the aqueous cleavage of the Si-Si bond of Si(OH)3-SiH3 (a cluster model of silicon) by water (helped by F⁻), 3 further explicit waters, etchant at 1 mol/L, an alternative to the lowest path found, associative path by ωB97M-V/C-PCM//B3LYP-D4 (remark: this method missed its lab check) -> ΔG‡(25 °C, largest rise from reactants or any earlier minimum) 70.2 kJ mol⁻¹
aqueous oxidation of the Si-Si bond of SiH(GeH3)(SiH3)-SiH3 (a cluster model of SiGe) by peracetic acid, +3 explicit H2O, 1 M etchant, 1-step oxidation by r²SCAN-D4/SMD//B3LYP-D4 (remark: this method missed its lab check) -> ΔG‡(25 °C, largest rise from reactants or any earlier minimum) 73.5 kJ mol⁻¹, log10 of the Eyring rate constant per bond (s⁻¹) at 25 °C and 1 M etchant -0.1
aqueous-phase scission of the silicon–tin bond in SiF3-SnH3 (a molecular model for SiGeSn) by HF, with 3 extra explicit water molecules and 1 M etchant, via an associative route other than the lowest route identified by DLPNO-CCSD(T)/CBS//B3LYP-D4 plus ωB97M-V/SMD solvation (remark: this method missed its lab check) -> ΔG‡(25 °C, largest rise from reactants or any earlier minimum) 66.8 kJ mol⁻¹
the aqueous cleavage of the W-O bond of WO2(OH)-OWO2OH (a cluster model of WO3) by HF, 3 further explicit waters, etchant at 1 mol/L, an alternative to the lowest path found, a path on which the metal first binds the new group by r²SCAN-D4/SMD//B3LYP-D4 (remark: this method missed its lab check; the metal has fewer neighbors than in many solids, so may react far more easily than its film; the metal may hold too few waters; ωB97M-V's barriers on metals are below measured ones; forms with a further bridge, which can be much lower, were left out) -> ΔG‡(25 °C, largest rise from reactants or any earlier minimum) 44.4 kJ mol⁻¹
aq. H2O2 oxidation of Ga(OH)2(H2O)-AsH2 (Ga-As bond, GaAs cluster model), stepwise oxidation mechanism, 4 additional explicit waters, etchant concentration 1 mol/L by LC-ωPBE-D3(BJ)/SMD//B3LYP-D4 (remark: this method missed its lab check; the metal has fewer neighbors than in many solids, so may react far more easily than its film; the metal may hold too few waters; ωB97M-V's barriers on metals are below measured ones) -> ΔG‡(25 °C, largest rise from reactants or any earlier minimum) 127.1 kJ mol⁻¹, log10 of the Eyring rate constant per bond (s⁻¹) at 25 °C and 1 M etchant -9.5
H3PO4-mediated Si–O bond hydrolysis in Si(OH)3–OSi(OH)F2 (SiO2 cluster model) in water, 3 added explicit waters, c(etchant) = 1 mol/L, along the associative path by r²SCAN-D4/SMD//B3LYP-D4 (remark: this method missed its lab check) -> ΔG‡(25 °C, largest rise from reactants or any earlier minimum) 72.7 kJ mol⁻¹, log10 of the Eyring rate constant per bond (s⁻¹) at 25 °C and 1 M etchant 0.1
Si–H bond scission by HF2⁻(aq) in the SiGeSn model cluster Si(SiH3)(SnH3)(OH)–H, 3 additional explicit water molecules, 1 M etchant, direct pathway without adduct formation by ωB97M-V/C-PCM//B3LYP-D4 (remark: this method missed its lab check; a lower path may exist) -> ΔG‡(25 °C, largest rise from reactants or any earlier minimum) 122.1 kJ mol⁻¹, log10 of the Eyring rate constant per bond (s⁻¹) at 25 °C and 1 M etchant -8.6
aqueous cleavage of the Ti-N bond of Ti(OOH)(OH)2-NHTi(OH)3 (a cluster model of titanium nitride in peroxide) by H2O2 (keeping its O-O bond), 3 additional explicit water molecules, 1 M etchant, pathway in which the metal first binds the incoming group by ωB97M-V/C-PCM//B3LYP-D4 (remark: this method missed its lab check; the metal has fewer neighbors than in many solids, so may react far more easily than its film; the metal may hold too few waters; ωB97M-V's barriers on metals are below measured ones; forms with a further bridge, which can be much lower, were left out) -> ΔG‡(25 °C, largest rise from reactants or any earlier minimum) 57.8 kJ mol⁻¹, log10 of the Eyring rate constant per bond (s⁻¹) at 25 °C and 1 M etchant 2.7